formula  method  result
B-for-Si substitution at plane 3, site 1 (4-fold coordinated by Si) in a-Ti0.50Si0.50-on-Si contact sample 26  r2SCAN (our DFT code, unrelaxed)  ΔE_seg (bulk reference) -0.963 eV; change in electron Schottky barrier height 0.352 eV
Se-for-Si substitution at plane 1, site 1 (4-fold coordinated by Si) in a-Ti0.33Si0.67-on-Si contact sample 4  r2SCAN (VASP, relaxed)  ΔE_seg (bulk reference) -1.90 eV; change in electron Schottky barrier height -0.402 eV; dopant-induced volume change ΔV -3.06 Å^3
As_Si on the film side of the a-Ti0.50(Si,Ge)0.50/Si0.5Ge0.5 contact (wide sample 6, site 6, neighbors: 2 Ti + 2 Ge + 1 Si)  HSE06+SOC  ΔE_seg (bulk reference) -1.36 eV; change in electron Schottky barrier height -0.0272 eV
amorphous Ti0.62(Si,Ge)0.38 contact to Si0.5Ge0.5 with S substituting for Si in the film (site 1 of sample 4, neighbours: 9 Ti, 1 Ge)  PET-MAD (a learned potential, unrelaxed)  ΔE_seg (bulk reference) -1.83 eV
Sb for Si in plane 1 (site 1, with 2 Ge and 2 Si as neighbours) at a contact of amorphous Ti0.50(Si,Ge)0.50 on Si0.5Ge0.5, sample 11  r2SCAN (VASP, relaxed, spin orbit: False)  ΔE_seg (bulk reference) -1.04 eV; change in electron Schottky barrier height -0.449 eV; dopant-induced volume change ΔV 8.96 Å^3
Al in a void of the film (site 1, with 1 Ti, 2 Ge and 1 Si as neighbours) at a contact of amorphous Ti0.50(Si,Ge)0.50 on Si0.5Ge0.5, sample 11  r2SCAN (VASP, relaxed)  ΔE_seg (bulk reference) 0.0457 eV; change in electron Schottky barrier height -0.0973 eV; dopant-induced volume change ΔV 0.677 Å^3
S substituting for Si in plane 4 (site 1, 4 Si neighbors) at the a-Ti0.50Si0.50/Si interface, wide sample 9  PET-MAD (a learned potential, unrelaxed)  ΔE_seg (bulk reference) -0.1 eV
Ga for Si in plane 2 (site 1, with 4 Si as neighbours) at a contact of amorphous Ti0.33Si0.67 on Si, sample 2  PET-MAD (a learned potential, unrelaxed)  ΔE_seg (bulk reference) 0.171 eV
Ga-for-Si substitution at plane 3, site 1 (4-fold coordinated by Si) in a-Zr0.50Si0.50-on-Si contact sample 3  HSE06 (our DFT code, unrelaxed)  ΔE_seg (bulk reference) -0.731 eV; change in electron Schottky barrier height 0.669 eV
Sn substituting for Si in atomic layer 1 of the interface between amorphous Ti0.50Si0.50 and Si (site 3, coordinated by 4 Ti and 2 Si, sample 14)  r2SCAN (VASP, relaxed)  ΔE_seg (bulk reference) -0.317 eV; change in electron Schottky barrier height -0.0222 eV; dopant-induced volume change ΔV 9.19 Å^3
In substituting for Si in atomic layer 4 of the interface between amorphous Ti0.50Si0.50 and Si (site 4, coordinated by 1 Ti and 4 Si, sample 11)  PET-MAD (a learned potential, unrelaxed)  ΔE_seg (bulk reference) -0.381 eV
sample 9 of the Si0.5Ge0.5/amorphous Ti0.50(Si,Ge)0.50 junction with Si replaced by Sn at site 1 of plane 1 (neighbour shell of 1 Ti, 2 Ge and 2 Si)  r2SCAN (our DFT code, on VASP's structure, spin orbit: False)  ΔE_seg (bulk reference) 0.0813 eV; change in electron Schottky barrier height -0.0266 eV
amorphous Ti0.33Si0.67 contact on Si (sample 2) with C at void site 2 of the film, next to 1 Ti and 2 Si atoms  r2SCAN (VASP, relaxed)  ΔE_seg (bulk reference) -1.01 eV; change in electron Schottky barrier height -0.102 eV; dopant-induced volume change ΔV -3.67 Å^3
Ga for Si in plane 4 (site 1, with 1 Ge and 3 Si as neighbours) at a contact of amorphous Ti0.33(Si,Ge)0.67 on Si0.5Ge0.5, sample 2  r2SCAN (VASP, unrelaxed)  ΔE_seg (bulk reference) 0.184 eV; change in electron Schottky barrier height 0.627 eV
sample 3 of the Al-doped a-Pt0.50Si0.50/Si contact (dopant on Si site 10 of the film, coordination shell of 5 Pt)  r2SCAN (VASP, relaxed)  ΔE_seg (bulk reference) -1.83 eV; change in electron Schottky barrier height 0.0198 eV; dopant-induced volume change ΔV -0.174 Å^3
As for Si in the film (site 1, with 6 Ti and 2 Si as neighbours) at a contact of amorphous Ti0.50Si0.50 on Si, sample 11  r2SCAN (VASP, unrelaxed)  ΔE_seg (bulk reference) -0.455 eV; change in electron Schottky barrier height -0.0201 eV